Computed values

Crystal; Case; Functional; Remark; Result
gas-phase reaction SiBr4 + H2O → SiBr3(OH) + HBr; -; CCSD(T)//PBE0-D3(BJ); -; 298 K reaction enthalpy -23.9 kJ/mol
the gas-phase ligand exchange SiHCl3 + Zn(C2H5)2 → SiCl3CH2CH3 + ZnH(C2H5); -; PW6B95-D3(BJ)//ωB97X-D3(BJ); not checked against measurements; ΔHr(T = 298 K) -46.2 kJ/mol
ligand-exchange pathway from Rh(CH2CHCH2)3 + Al(CH3)2Cl to Rh(CH2CHCH2)2Cl + Al(CH2CHCH2)(CH3)2 in the gas phase; -; PW6B95-D3(BJ)//ωB97X-D3(BJ); not checked against measurements; ΔHr(T = 298 K) 108.4 kJ/mol
gas-phase reaction CH3CH(OH)CH2NCH2 → CH3CHCHNCH2 + H2O; -; rev-vdW-DF2//PBE0-D3(BJ); not checked against measurements; ΔHr(T = 298 K) 33.3 kJ/mol
the gas-phase reaction Al(CH3CH(CH3)O)(CH3)2 + cyclo[OSiH2OSiH2OSiH2] → Al(OSiH2OSiH2OSiH2OCH(CH3)2)(CH3)2; "second reactant: a molecular model of a siloxane ring of three Si; surface modeled: silica"; PBE0-D3(BJ)//ωB97X-D3(BJ); "not checked against measurements; the new group bends back onto the metal, which a surface may not allow; the bond is only partly broken in the product"; ΔHr(T = 298 K) -123.0 kJ/mol
gas-phase reaction NCCHO → HCO + CN; -; rev-vdW-DF2//PBE0-D3(BJ); not checked against measurements; ΔHr(T = 298 K) 429.4 kJ/mol
gas-phase reaction TiCl3(OtBu) → TiCl3(OH) + Me2C=CH2; -; CCSD(T)//PBE0-D3(BJ); not checked against measurements; 298 K reaction enthalpy 101.6 kJ/mol
gas-phase reaction TeH(NEt2) → TeH(NHEt) + C2H4; -; CCSD(T)//PBE0-D3(BJ); not checked against measurements; 298 K reaction enthalpy 75.1 kJ/mol
gas-phase abstraction Ir(acac)(cod) + H → Ir(CH3C(O)CHC(CH2)O)(cod) + H2; acac: acetylacetonate, cod: 1,5-cyclooctadiene; PBE0-D3(BJ)//ωB97X-D3(BJ); the same calculation in ωB97M-V missed its lab check on transition metals' reaction enthalpies; ΔHr(T = 298 K) -37.1 kJ/mol
gas-phase reaction AlMe2Cl + H2O → AlMe2(OH) + HCl; -; ωB97M-V//PBE0-D3(BJ); not checked against measurements; "298 K reaction enthalpy 29.1 kJ/mol; reaction Gibbs energy, ΔrG, at T = 298 K and p = 1 bar 29 kJ/mol; reaction Gibbs energy, ΔrG, at T = 500 K and p = 1 bar 29 kJ/mol; reaction Gibbs energy, ΔrG, at T = 700 K and p = 1 bar 28 kJ/mol"
gas-phase reaction CH3C(CH2)NC(CH3)NC(CH3)CH3 → CH3C(CH3)NC(CH3)NH + CH2CCH2; -; ωB97M-V//PBE0-D3(BJ); not checked against measurements; ΔHr(T = 298 K) 139.1 kJ/mol
the gas-phase reaction Pt(CH2CHCH2)2 → Pt + CH2CHCH2CH2CHCH2; -; PBE0-D3(BJ); "not checked against measurements; spin-orbit coupling is treated only roughly; a ground state's spin is unsure"; "ΔHr(T = 298 K) 365.3 kJ/mol; ΔS_reaction (T = 298 K, P = 1 bar) 172 J/(mol K)"